Simulation summary

With r²SCAN+rVV10//rev-vdW-DF2, we obtain for the reaction Ru(dmbd)(CO)3* → Ru(CH3C(CH)C(CH2)CH3)(CO)3* + H* on Ru(0001) precovered with 7.5 H per nm² (1.59 nm² cell, dmbd: 2,3-dimethylbutadiene) (remark: the same calculation in rev-vdW-DF2 missed its lab check on clean surfaces' barriers; DFT didn't follow the whole path) an E_TS relative to the gas-phase reactant of -3.70 eV and a change in transition-state energy from the clean surface, with both energies relative to the gas of 0.51 eV. With optB88-vdW//rev-vdW-DF2, we obtain for the reaction Rh(acac)(CO)2* → Rh(acac)(CO)* + CO* on Rh(111) precovered with 23.5 B per nm² (1.57 nm² cell, acac: acetylacetonate) (remark: the same calculation in rev-vdW-DF2 missed its lab check on clean surfaces' barriers; the layer has a lower arrangement that the search missed; the surface itself rearranges; the search may have missed a lower arrangement of the layer; only an estimate, as no saddle converged) an E_TS relative to the gas-phase reactant of -2.79 eV and a change in transition-state energy from the clean surface, with both energies relative to the gas of 0.24 eV. With rev-vdW-DF2, we obtain for the reaction AlH3(N(CH3)3)* → AlH2(N(CH3)3)* + H* on Ir(111) precovered with 11.6 F per nm² (slab cell with a surface area of 1.03 nm²) (remark: this method missed its lab check on clean surfaces' barriers; the saddle has no imaginary mode on a rigid slab) an E_TS relative to the gas-phase reactant of -6.51 eV. Calculations on the elementary step HCOOH* → HCOO* + H* over Mo(110) in the presence of 1.7 adsorbed PhEt molecules per nm² (1.75 nm² cell, PhEt: ethylbenzene) with optB88-vdW//rev-vdW-DF2 (remark: the same calculation in rev-vdW-DF2 missed its lab check on clean surfaces' barriers; the search may have missed a lower arrangement of the layer; any barrier to entering the layer is left out) yield an E_TS relative to the gas-phase reactant of -1.11 eV. Calculations on the reaction O2* → 2 O* on Ru/Si-terminated CsCl-type RuSi(110) precovered with 13.4 O per nm² (slab cell with a surface area of 0.97 nm²) with optB88-vdW//rev-vdW-DF2 (remark: the same calculation in rev-vdW-DF2 missed its lab check on clean surfaces' barriers; the layer has a lower arrangement that the search missed; the surface itself rearranges; the layer rearranges into a higher form than its reference, and a lower one may exist; may include a further rebuilding of the surface; the path may rise further; any barrier to entering the layer is left out; only an estimate, as no saddle converged) yield an E_TS relative to the gas-phase reactant of -2.50 eV. With RPBE//rev-vdW-DF2, we obtain for the reaction Mo((CH3)3CN)2(N(CH3)2)2* → Mo((CH3)3CN)(N(CH3)2)2* + (CH3)3CN* on Si-terminated hexagonal MoSi2(10-11) (remark: the saddle has no imaginary mode on a rigid slab) an E_TS relative to the gas-phase reactant of 1.92 eV. With optB88-vdW//rev-vdW-DF2, we obtain for the reaction Ti(N(CH3)2)4* → Ti(N(CH3)2)3* + N(CH3)2* on Si-terminated C54-TiSi2(111) precovered with 17.6 Ti per nm² (slab cell with a surface area of 1.82 nm²) (remark: the same calculation in rev-vdW-DF2 missed its lab check on clean surfaces' barriers; the barrier may be too high, as the path starts above the reactants' lowest state; the program warned about an electronic state) an E_TS relative to the gas-phase reactant of -3.01 eV.